DFT results

According to r²SCAN, Li migration by the interstitial mechanism in Si2N2O (Cmc21) (path: the lowest for long-range travel along one line, charge +1) (remark: it may have changed its form; not checked against measurements) has a migration barrier at a hydrostatic volumetric strain of +1.5% of 0.096 eV.